We ran HISS on a germanium vacancy complexed with hydrogen at an interstitial site in zinc-blende SiGe (ordered compound, not a random alloy, M_tot(q = 0) = 1 μB, M_tot(q = -1) = 0 μB) (remark: the same atoms are lower as another defect; the spin is unsure; such barriers missed their lab check, and real ones can be far lower) and found that its classical electron capture barrier at charge 0 from the configuration coordinate diagram is 0.75 eV, its activation barrier for capture of an electron at charge 0, Marcus model is 0.02 eV and its Marcus-theory energy barrier to hole capture, initial charge -1 is 0.11 eV.
When a titanium vacancy in rutile (TiO₂) (μ_tot(q = -3) = 1 μB, μ_tot(q = -4) = 0 μB) is calculated with HISS (remark: one charge is never the lowest (negative U); depends on the cell's size; such barriers missed their lab check, and real ones can be far lower), the classical electron capture barrier at charge -3 from the configuration coordinate diagram is 0.36 eV.